amorphous SiO₂ with 4.1 OH groups/nm², C atom (in C7H11HfN; bonded to 3 H and N; one of 2 alike) of the adsorbed product of the step O-H* + O-Hf(C5H5)(NMe2)2* → (O)2Hf(C5H5)(NMe2)* + HNMe2 (earlier: HfCp(NMe2)3 binds at O-H and loses NMe2 as HNMe2), coverage 0.69 per nm²; PBEsol ΔSCF on r2SCAN+rVV10 geometries (remark: its lab check passed, but had no case like this; one small patch, and a learned potential made the glass; the surface is metastable, as it has a lower form; the product may have lower forms); C 1s BE (vs. E_vac of the adsorbate-free surface, one-point calibration to experiment): 291.19 eV